First-principles data

BiFeO3 [P4mm], +3% biaxial strain in the (001) plane / LDA+U / magnetization M: 0.00 μB per atom [expt.: BiFeO3 (perovskite): saturation moment per atom = 0.01 μB (in a saturating field, 5 K, weak ferromagnetism of canted antiferromagnet, epitaxial film, SQUID magnetometry)]
KLiFeO₂ [Cccm, no. 66] / PBE+U / magnetization M: 0.00 μB per atom
CdMnS₂ [Cm, no. 8], under uniaxial strain of +1.6% in the [100] direction / GGA-PBEsol / magnetization M: 1.25 μB per atom
VFeC [P3m1], +1.6% uniaxial strain along [0001], other dimensions held / PW91 / magnetization M: 0.43 μB per atom
antiperovskite Mn₃InC / WC / magnetization M: 0.87 μB per atom
ZrV₃O₈ [C2/m, no. 12], uniaxial ε_[010] = -3%, ε_⊥ = 0 / GGA-PBE / magnetization M: 0.25 μB per atom
La3Al5CrO14 [C2] / PBE+U / magnetization M: 0.09 μB per atom
TiSi₂C₂Sn [Imm2, no. 44] / GGA-PBEsol / magnetization M: 0.17 μB per atom
MnFePd₆ [P4/mmm, no. 123] / GGA-PBEsol / magnetization M: 1.10 μB per atom
Mn₂SeTe [P3m1, no. 156] / LDA (remark: not the ground state) / magnetization M: 2.45 μB per atom
CoPd₂Ni [P2/m, no. 10] / GGA-PBE / magnetization M: 0.81 μB per atom
Pr₂NiTiO₆ [Fm3̄m, no. 225] / GGA-PBEsol (remark: doubtful) / magnetization M: 0.44 μB per atom
CoBr2 [P-3m1] / HSE / magnetization M: 1.00 μB per atom
MnGeS₂ [C2/m, no. 12], -0.5% (001) biaxial strain / LDA (VWN)+U / magnetization M: 0.00 μB per atom
LaCo₄Si₁₂ [Im3̄, no. 204] / GGA-PBE / magnetization M: 0.00 μB per atom
Sr₂FeNbO₆ (strontium iron niobate) [P4/mmm, no. 123], fixed Sr₂AlNbO₆ cell / GGA-PBE / magnetization M: 0.31 μB per atom